Calculated properties

crystal	space group	case	theory	remark	result
amorphous In-Zn-O with In:Zn = 2:1	-	In atom (neighbours O at 2.02, 2.27, 2.27 and 2.30 Å; H at 1.77 Å; nearest metal In at 3.01 Å; 1.77 Å from the defect) at an O vacancy holding one H (charge -1; as H on metal; the missing O was bonded to 3 In and 1 Zn; nearest metals In at 1.8 Å, In at 2.3 Å, Zn at 2.7 Å, In at 3.7 Å and In at 3.8 Å)	r²SCAN ΔSCF	not checked against measurements; a learned potential made the glass; it may ionize in a larger cell; metals trap two of the electrons, and in HSE06 such forms are almost never as stable as charge +1; without the cell's charged background, about 0.2 eV higher per unit of positive charge	ΔBE(In 3d) relative to the In mean in the defect-free film 0.32 eV
ZnInGaO₄	R3m	La dopant on an In site, ordered structure, neutral charge state	r²SCAN + T-matrix	not checked against measurements; the real, disordered material conducts heat much less well	lowest-lying phonon scattering resonance frequency, phase-shift derived, sharp or broad 1.6 THz
Ga₂O₃	C2/m	(100) cleavage with H occupying interstitial sites on the fracture plane, β-gallia structure, axes ordered b < c < a, monoclinic angle 104°, H coverage 5.64 nm⁻² or 1 per 2D primitive cell, neutral cell, cleavage across a 1.83 Å interplanar gap, both faces O-terminated	r2SCAN meta-GGA	not checked against measurements	change in work of separation per H solute atom vs. the undoped crystal, without surface relaxation -0.69 eV; ideal cleavage strength (rigid separation) 9.02 GPa; change in peak cohesive stress (σ_max − σ_max,pure)/σ_max,pure -43.8 %
α-cristobalite SiO2(101) with 4.9 single silanols per nm²	-	band of the N-C stretch of CH3 bonded to N (one mode per cell) at the reacting site after the step O-HfCl3* + MeNH2 → O-HfCl2(NHMe)* + HCl (earlier: HfCl4 binds at O-H and loses Cl as HCl), 1.6 nm² cell	rev-vdW-DF2	such values missed their lab check in r2SCAN+rVV10; the product may have lower forms	harm. freq. 1054 cm-1